Simulation summary

r2SCAN+rVV10 predicts that C20H20AsF6O4S8 (P-1) has a heat of formation of -0.4 eV per atom.